Simulation summary

formula & space group & functional & mean Bader atomic volume of barium [Å³] & mean Bader atomic volume of strontium [Å³] & mean Bader atomic volume of cadmium [Å³] & mean Bader atomic volume of antimony [Å³] \\
\hline
BaCdSb$_{2}$Sr & Cmc2$_{1}$, No. 36 & r2SCAN+rVV10 & 31.5 & 20.4 & 25.8 & 48.7 \\